Computed values

1. TlOsO3 (R-3): r2SCAN meta-GGA formation energy per atom -0.99 eV atom⁻¹
2. ScWAs3 (P21/m): r2SCAN+rVV10 formation energy per atom -0.61 eV atom⁻¹
3. Li2RuNbO6 (R-3): r2SCAN meta-GGA formation energy per atom -2.11 eV atom⁻¹
4. AgHg2AlSe4 (I-42m): r2SCAN+rVV10 formation energy per atom -0.47 eV atom⁻¹
5. ScAlTiO5 (Pnma): r2SCAN meta-GGA formation energy per atom -3.45 eV atom⁻¹
6. Na3MoF6 (P2_1/c): r2SCAN meta-GGA formation energy per atom -2.87 eV atom⁻¹
7. thallium bismuth selenide (P6_3/mmc): r2SCAN+rVV10 formation energy per atom -0.50 eV atom⁻¹
8. Ge2Se5 (P4_12_12): r2SCAN+rVV10 formation energy per atom -0.19 eV atom⁻¹